Computed values

With r2SCAN, we obtain for NiPtP4 in P21/c a magnetization M of 0.00 μB/atom.
With r2SCAN, we obtain for ordered W₁.₅Mo₀.₅ReC₃ in P6̄ a magnetization M of 0.00 μB/atom.